DFT results

Q: What does DFT (PBEsol) give for ScHfP2 (R-3m)?
A: The formation energy from the elements is -1.5 eV atom⁻¹.

Task: estimate the PET-OMAD-S (machine-learned potential) result for SnPtSc2 (P4/mmm, No. 123).
Answer: formation energy from the elements -0.9 eV atom⁻¹

Q: What does DFT (PBEsol) give for ordered AlAs0.4Sb0.6 (R3m, No. 160)?
A: The formation energy from the elements is -0.2 eV atom⁻¹.

Task: estimate the DFT-LDA result for Pt8Mo (I4/mmm, No. 139) (remark: doubtful: it includes the strain energy of another functional's geometry).
Answer: formation energy from the elements -0.2 eV atom⁻¹

Task: estimate the r2SCAN+SOC result for PtRh2 (I4/mmm, No. 139) (remark: doubtful: it includes the strain energy of another functional's geometry).
Answer: formation energy from the elements 0.0 eV atom⁻¹

Q: What does DFT-LDA give for a nanosheet of CdGeBr4 (C2/m, No. 12) (layer count 1) (remark: doubtful: it includes the strain energy of another functional's geometry)?
A: The formation energy from the elements is -0.9 eV atom⁻¹.

Q: What does mBEEF give for TaTi3S2Te5Se (Pm, No. 6) (remark: doubtful: it includes the strain energy of another functional's geometry)?
A: The formation energy from the elements is -0.8 eV atom⁻¹.

Q: What does TPSS give for ordered CdAl0.5In1.5O4 (R-3m, No. 166) (remark: doubtful: it includes the strain energy of another functional's geometry)?
A: The formation energy from the elements is -1.7 eV atom⁻¹.

Task: estimate the optB88-vdW result for LaFeAl2O6 (R3) (remark: not the ground state; doubtful: it includes the strain energy of another functional's geometry).
Answer: formation energy from the elements -3.0 eV atom⁻¹

Task: estimate the DFT (PBEsol) result for ordered VNi4Al0.5Ga0.5 (P-1, No. 2) (remark: doubtful: it relaxed to a cell whose proportions differ from the given one's by over 8%).
Answer: formation energy from the elements -0.3 eV atom⁻¹

Task: estimate the r2SCAN+D3(BJ) result for vanadium(III) oxyfluoride (P41212, No. 92).
Answer: formation energy from the elements -2.9 eV atom⁻¹

Task: estimate the MACE-MPA-0 (machine-learned potential) result for Al3TiZr4 (Fmmm, No. 69).
Answer: formation energy from the elements -0.3 eV atom⁻¹